Compound, Symmetry, Case, Theory, Remark, Result, measured
BiSbSeTe₂, -, "nanosheet, -1.5% biaxial strain in its plane", PBE0@PBE, "doubtful: the step to a band edge, which was taken from another method's bands, may not hold here", computed band gap Eg 1.7 eV, -
Al5PAs2Sb2, Cm, +1.2% uniaxial strain along [001], GGA-PBE, -, unit-cell parameter a 13.77 Å; lattice constant b 4.150 Å; unit cell dimension c 10.31 Å; theoretical density 3.635 g cm⁻³; average nearest-neighbour interatomic distance 2.496 Å; d_min(Sb–first shell) 2.645 Å, -
LuCsC₂O₆, No. 15, "+2% uniaxial strain along [100], other dimensions held", HSE06@PBE, -, computed band gap Eg 6.5 eV, -
MoWN₂, No. 156, -, GGA-PBE, -, cell volume per atom 12 Å3/atom, -
RbI, No. 221, on the lattice of CsI, HSE06@PBE, -, computed band gap Eg 4.0 eV, "unstrained RbI (rocksalt, Fm-3m): band gap = 6.1 eV"
Hg₄MgS₅, No. 82, -3% uniaxial strain along [110], r²SCAN, -, unit cell dimension c 5.983 Å; theoretical density 6.503 g cm⁻³; average nearest-neighbour interatomic distance 2.503 Å; d_min(S–first shell) 2.441 Å; maximum distance from S to its first-shell neighbors 2.580 Å; average strain perpendicular to the loading direction 1.213 %, -
NbMoCo6, P-6m2, -2.25% uniaxial strain along [0001], GGA-PBEsol, doubtful, net magnetic moment μ 0.1 μB per atom, -
Pb2LaNbO6, Pmm2, -3% uniaxial strain along [001], GGA-PBEsol, -, E_strained − E_unstrained 1.837 meV atom⁻¹; uniaxial stress (tension positive) -0.943 GPa, -